Calculated properties

Formula, Symmetry, System, Method, Remark, Result
"SiOCH model surface of methylated a-SiO2 (2.8 Si-CH3/nm², 1.4 OH/nm²)", -, "RuO4 adsorbed on a full inhibitor layer of butanoic acid (bound by nPrCOOH + OH* → C4H7O2* + H2O; 0.7 per nm²), 1.45 nm² supercell, gas pressure 10 Pa", transition-state theory on HSE06-D3(BJ)//r2SCAN+rVV10, not checked against measurements; one patch of a glass that a learned potential made; the slab may have a lower form; with estimated vibrations, "log10 of the equilibrium fractional coverage by the intact molecule, ignoring reactions (250 °C) -7.7"
cubic silicon (Si), Fd-3m, "(311) slab, one face of a slab cut with steps, 18.0 Å thick, lateral cell 7.69 by 13.33 Å, included angle 73°, Si lying 0.42 Å under that face's outermost atom", DFT-r2SCAN, -, Bader charge 0.19 e; shortest Si-Si distance 2.424 Å
the gas-phase reaction WCl5(NMe3) → WCl5 + NMe3, -, -, r2SCAN-D4//PBE0-D3(BJ), this method missed its lab check; spin-orbit coupling is treated only roughly, bond dissociation enthalpy at 298 K 90.5 kJ/mol
β-silicon nitride, -, Pt in an interstitial position (Pt_i), DFT-r2SCAN, the spin is unsure; a lower state may be missing, "unpaired electrons (charge +1) 1; unpaired electrons (charge 0) 0.0; unpaired electrons (charge -2) 0.0; local moment on the Pt atom (charge +1, in its PAW sphere) 0.68 μB"
bare C54-TiSi2(001), -, "inhibitor layer of ethanol (bound by EtOH → C2H5O* + H*), 1.57 nm² cell", r2SCAN+rVV10, this method missed its lab check on layers' densities and losses; the slab has a lower form, reaction energy per added molecule (from 0 to 0.6 per nm²) -2.10 eV; reaction energy per added molecule (from 0.6 to 1.3 per nm²) -2.19 eV; reaction energy per added molecule (from 1.3 to 1.9 per nm²) -2.12 eV; reaction energy per added molecule (from 1.9 to 2.6 per nm²) -1.92 eV; reaction energy per added molecule (from 2.6 to 3.2 per nm²) -2.05 eV; reaction energy per added molecule (from 3.2 to 3.8 per nm²) -1.67 eV
elementary step SiClCH3* + * → SiCH3* + Cl* on NiSi2(111) with Si termination, -, -, harmonic transition-state theory on r2SCAN+rVV10//rev-vdW-DF2, the same calculation in rev-vdW-DF2 missed its lab check on barriers, "log10 of the forward rate constant in s⁻¹ (200 °C) 10.4; log10 of the forward rate constant in s⁻¹ (300 °C) 10.8; log10 of the forward rate constant in s⁻¹ (400 °C) 11.1; log10 of the backward rate constant in s⁻¹ (300 °C, per site at unit coverages) 7.8"
bare Ir(111), -, "O atom (bonded to C, and to Ir of the surface; accepting an H bond from O) of intact adsorbed hexafluoroacetylacetone (enol), coverage 0.98 per nm²", r2SCAN ΔSCF on r2SCAN+rVV10 geometries, "its lab check passed, but had no case like this", "core-level O 1s binding energy (from the Fermi level, calibrated to one measured line) 530.38 eV"
"tetragonal (P42/nmc) ZrO2 with Y on 3.12% of the cation sites, Sc on 3.12% of the cation sites and compensating vacancies on 1.56% of the O sites", -, "stress-free, one quasi-random Zr30YScO63 cell", r2SCAN+rVV10, not checked against measurements, mean optical permittivity 5.05
gas-phase dissociative ionization e⁻ + RhMeCl → RhCl + CH3⁺ + 2 e⁻, -, -, r2SCAN-D4//ωB97X-D3(BJ), not checked against measurements, thermochemical threshold energy at 0 K 12.36 eV
t-phase Hf0.5Zr0.5O2 (P42/nmc) with 6.25% La (cation-site basis) and 1.56% compensating O vacancies (O-site basis), -, "lattice-matched to the polar phase's (001) plane under -3% biaxial strain, own minimum-energy orientation, cation disorder from a single Hf15Zr15La2O63 SQS", r2SCAN+rVV10, "this method missed its lab check; the tetragonal cell is distorted, and is tetragonal only on average", energy relative to the polar Pca21 film -6.3 meV per formula unit
gas-phase reaction cyclo[CH2CH2CH2CH2CH2] → cyclo[CH2CH2CH2CH2CH] + H, -, -, RPBE//PBE0-D3(BJ), -, reaction enthalpy at 298 K 370.1 kJ/mol
WF6 adsorbed on bare wurtzite ZnO(10-10), -, "coverage 0.75 per nm², intact", r2SCAN+rVV10, a bond of the surface opens, net Bader charge on the adsorbate -0.51 e; vacuum level shift on adsorption 0.68 eV
bare ruthenium(0001), -, "reaction HfCp(NMe2)3 → C11H22HfN3* + H* (by C-H scission; HfCp(NMe2)3 = (cyclopentadienyl)tris(dimethylamido)hafnium) at a full inhibitor layer of trimethoxy(propyl)silane (bound by Si(nPr)(OMe)3 → SiC6H15O3* + ½ H2; 1.9 per nm²), less one molecule per cell,, 1.57 nm² of surface per supercell", optB88-vdW//r2SCAN+rVV10, not checked against measurements, "transition-state energy (relative to the separated reactants) -1.19 eV; activation barrier (from the adsorbed state) 0.59 eV; shift of the transition-state energy by the inhibitor (inhibited less uninhibited surface, each at its best site) 0.98 eV; reaction energy (from the separated reactants to the adsorbed products) -1.94 eV"
gaseous GeH3(tBu), -, name: (tert-butyl)germane, ωB97M-V//ωB97X-D3(BJ), -, change in the cation's energy on relaxing from the neutral's geometry -0.97 eV
gaseous Ir(Me-amd)(cod)⁺, -, "doublet, cation of: (1,5-cyclooctadiene)(N,N'-dimethylacetamidinato)iridium", ωB97X-D3(BJ), -, "Hirshfeld charge on the Ir atom 0.37 e; Hirshfeld charge on the N,N'-dimethylacetamidinato ligand 0.27 e; Hirshfeld charge on the 1,5-cyclooctadiene ligand 0.35 e; Hirshfeld spin population on the Ir atom 0.72; Hirshfeld spin population on the N,N'-dimethylacetamidinato ligand 0.23; Hirshfeld spin population on the 1,5-cyclooctadiene ligand 0.04"
"iPrOH adsorbed on W(110), with half a layer of O in threefold hollows (2×1)", -, "coverage 0.88 per nm², intact", rev-vdW-DF2, not checked against measurements, adsorption energy (negative if bound) -0.97 eV